Computed values

cubic titania (TiO₂) (No. 227), (001) biaxial strain, ε_∥ = +2.4%, ε_⊥ = 0 / DFT-PBEsol / calculated band gap 3.06 eV; vs expt.: unstrained TiO2 (phase not stated): band gap = 3.03 eV (0 K, direct)
rhombohedral Ca₂F₃Cl (No. 160), under 2 GPa / PBE0@PBE / calculated band gap 8.33 eV